Calculated properties

With r2SCAN on r2SCAN+rVV10 geometries, we obtain for a surface Mg atom (bonded to 5 O, and to O of the adsorbate; 0.1 Å above the adsorbate-free surface's top heavy atom) beside intact adsorbed iPrOH on MgO(100) (clean surface) (adsorbate coverage of 0.71 per nm²) a Bader charge of Mg (ground state) of 1.68 e and a Bader charge of Mg (with the core hole, counting its charge) of 2.29 e.